Formula & Case & Theory & Remark & Ru 3d5/2 core-electron binding energy (CEBE) from E$_F$ on a scale anchored to one measured line [eV] \\
\hline
clean RuAl(110) & surface Ru atom (bonded to H, 6 Al and 4 Ru; level with the adsorbate-free surface's top heavy atom; one of 2 alike) beside reacted SiH4 (split into SiH2 (on Ru) and 2 × H (on Ru)), at a coverage of 1.00/nm² & PBEsol ΔSCF on r2SCAN+rVV10 geometries & its lab check passed, but had no case like this; its calibration, in a metal, may not carry over; other products may be lower & 278.66 \\